Crystal, Symmetry, Theory, Bulk modulus K [GPa]
InS, R3m, r2SCAN, 24
Ti4InN2S, P-6m2, r2SCAN, 163
NiPtP (nickel platinum phosphide), P21/m, r2SCAN, 179
intermetallic Sr4Ca3Pd2, C2/m, r2SCAN, 20
CaLa2Se4, I-42d, r2SCAN+rVV10, 62
Sr5Au2N2 (strontium gold nitride), C2/m, r2SCAN+rVV10, 34
intermetallic CaTiPt2, P4/mmm, r2SCAN, 116
intermetallic LaMg4Cu, P-62m, r2SCAN, 46
intermetallic LaMg10Pd2, Fmmm, r2SCAN, 49
Zr3As (zirconium arsenide), P42/n, r2SCAN, 124
intermetallic Ni2GaAl, Fm-3m, r2SCAN, 179
HfTiPd4Al2, P-6m2, r2SCAN, 164
intermetallic Y5Pd4Cu, P4/mmm, r2SCAN, 92
NiSnGe (nickel tin germanide), F-43m, r2SCAN, 106
La6As2TeS3, C2/m, r2SCAN+rVV10, 76
intermetallic CaGa2Bi2, R-3m, r2SCAN+rVV10, 43